Calculated properties

ordered In0.75Ga0.25Te0.25Se0.75 (P3m1, #156)
functional: PBE+D3(BJ)
remark: doubtful: the gap is so narrow that the bands may be crossed or inverted
calculated bandgap energy: 0.04 eV

Pb2MgMoO6 (I4/m), -1% biaxial strain in the (001) plane
functional: DFT-PBE
(001) out-of-plane strain: 1.071 %

cubic barium fluoride (Fm-3m, #225)
functional: DFT-PBE
static ε_r: 8.8
measured: static permittivity 7.34

Sr2TiSnO6 (P4/mmm), at 6 GPa
functional: rigid-ion Morse (force field)
lowest optical phonon frequency at Γ (imaginary shown as negative): -44.88 cm^-1

Ge5Si (P-3m1), -3% biaxial strain in the (0001) plane
functional: DFT-PBEsol
atomic volume: 21.4 Å^3/atom

Ti4WC5 (R-3m, #166)
functional: PET-OMat-S (machine-learned potential)
atomic volume: 10.2 Å^3/atom

Nb3Ag2S6Te (Amm2, #38)
functional: DFT-PBEsol
unit-cell parameter a: 8.167 angstrom
cell length b: 9.793 angstrom
lattice parameter c: 5.662 angstrom
density: 5.973 g/cm3
average nearest-neighbor distance ⟨d_NN⟩: 2.466 angstrom

NiHf3Si4 (Pm, #6), +2.25% isotropic strain within the (010) plane
functional: DFT-PBE
electronic density of states near the Fermi level (within about 0.2 eV): 0.512 states/eV per atom

HfGeO4 (I41/a), at 10 GPa
functional: DFT-PBEsol
remark: doubtful
hole effective mass m_h* harmonically averaged over directions: 3.665 m₀

Sc2BiF9 (Cmmm, #65)
functional: HSE03
calculated bandgap energy: 6.05 eV

In2AlAs2Sb (P3m1), -2.4% biaxial strain in the (0001) plane
functional: DFT (r2SCAN)
strain energy E_s: 12.61 meV per atom
average in-plane normal stress (+ tensile, − compressive): -3.019 GPa

V3Sr2CsO10 (P4/mmm, #123)
functional: PBE+U
unit-cell parameter a: 3.780 angstrom
lattice parameter c: 15.31 angstrom

ordered Ta0.5Nb0.5As0.5P0.5 (Imm2, #44)
functional: PET-MAD-S 1.6 (machine-learned potential)
lowest optical phonon frequency at Γ (imaginary shown as negative): 140.8 cm^-1

chromium diantimonide (Pnn2, #34)
functional: DFT-PBEsol
electronic density of states near the Fermi level (within about 0.4 eV): 0.362 states/eV per atom
max. atomic spin moment m_s: 2.311 μ_B
measured: CrSb2 (phase not stated): ordered moment 1.94 μB (for Cr, 4 K, neutron diffraction)

ScAl2GaO6 (R3), +2.25% shear strain between [1-100] and [0001]
functional: DFT-PBEsol
strain energy E_s: 1.453 meV per atom
shearing stress (τ): 2.140 GPa

oP10-chromium tetraboride
functional: revTPSS
E_form: -0.33 eV/atom